First-principles data

CoPdNi2(100) surface (space group I-4m2, No. 119), film 5.4 angstroms in thickness | rMS-RPBEl (remark: doubtful) | mean density of states in a window of roughly ±0.2 eV centred on EF: 1.000 states/eV per atom | spin polarization near the Fermi level: -68.67 %
ordered Ga0.75Al0.25P0.5Sb0.5 (space group P3m1, No. 156) | r2SCAN meta-GGA | mean density of states in a window of roughly ±0.2 eV centred on EF: 0.024 states/eV per atom
Zr2TiGa2(100) surface (space group P4/mbm, No. 127), film 7.0 angstroms in thickness | r2SCAN meta-GGA | mean density of states in a window of roughly ±0.2 eV centred on EF: 0.627 states/eV per atom | spin polarization near the Fermi level: 1.33 % | highest spin moment of any atom: 1.212 Bohr magnetons
LaBi2Sb2(100) surface (space group Cmcm, No. 63), film 9.0 angstroms in thickness | DFT-LDA | mean density of states in a window of roughly ±0.2 eV centred on EF: 0.614 states/eV per atom